Simulation summary

Q: What does PBE give for Ta3NbS10 in P4mm (at 2 GPa)?
A: The volume per atom is 33.1 Å^3/atom.

Task: estimate the PBEsol result for a two-dimensional (2D) nanosheet of S2Se2TaV.
Answer: workfunction 5.08 eV

Q: What does PBEsol give for Mg2O3Zn in I4/mmm (+1.6% biaxial strain parallel to (001))?
A: The theoretical band gap is 2.34 eV.

Task: estimate the LDA result for GaLa2O6Sc in R-3 (same cell size and shape as La2GaAlO6).
Answer: ⟨d_NN⟩ 1.989 Å and avg. NN distance at the Sc site (6 neighbors) 1.976 Å

Q: What does PBEsol give for NaBaF3 in Pm-3m?
A: The enthalpy of formation is -3.27 eV atom⁻¹.

Q: What does MACE-MPA-0 (machine-learned potential) give for ordered BaZr0.5Ti0.5O3 in P4/mmm?
A: The volume per atom is 14.2 Å^3/atom.

Task: estimate the PBE+D3(BJ) result for 6H-CdI2 in P-3m1 (-1.5% biaxial strain in the (0001) plane).
Answer: elastic strain energy 2.659 meV/atom and mean in-plane stress (negative in compression) -0.806 GPa

Q: What does HSE06 give for MoSi6W2 in C222?
A: The theoretical smallest direct gap is 1.003 eV.

Q: What does r²SCAN give for O8TiV2W in Pm?
A: The net magnetic moment μ is 0.28 Bohr magnetons per atom.

Q: What does PBE0@PBE give for ordered Ga0.5Al0.5Sb0.25P0.25As0.5 in Aem2?
A: The theoretical band gap is 2.04 eV.

Task: estimate the LDA result for Ga2GeMnTe5 in P3m1.
Answer: net magnetic moment μ 0.38 Bohr magnetons per atom

Q: What does PBEsol give for C2PbSi in P3m1 (P3m1 site ordering, fraction of unlike pairs = 38%) (remark: doubtful: it includes the strain energy of another functional's geometry)?
A: The enthalpy of formation is 0.83 eV atom⁻¹.

Task: estimate the rev-vdW-DF2 result for Pb4C3Ge in R3m.
Answer: volume per atom 22.1 Å^3/atom

Q: What does SevenNet-0 (machine-learned potential) give for ThNi2 in Fd-3m?
A: The speed of sound (longitudinal, polycrystalline) is 3.437 km s⁻¹, the S-wave velocity of the polycrystalline material is 0.941 km s⁻¹ and the Debye temperature derived from elastic moduli is 126.0 K.

Q: What does PBE give for NbO6Sr2Zr in P4/mmm?
A: The Fermi-level density of states is 0.256 states/eV per atom, the Hill-averaged shear modulus G_H is 80.59 GPa, the Young's modulus (Voigt–Reuss–Hill average) is 207.4 GPa, the c11 is 263.7 GPa, the c12 is 140.6 GPa and the c13 is 81.51 GPa.

Q: What does GFN1-xTB (tight binding) give for ordered MoS1.5Se0.5 in P21/m (remark: doubtful: it relaxed to a cell whose proportions differ from the given one's by over 8%)?
A: The volume per atom is 18.5 Å^3/atom.